Simulation summary

the gas-phase dissociative electron attachment e⁻ + AlMe(SMe) → AlMe + SMe⁻ was studied in B2GP-PLYP-D3(BJ)//ωB97X-D3(BJ) (remark: not checked against measurements), where its 0 K thermochemical threshold energy equals 0.62 eV.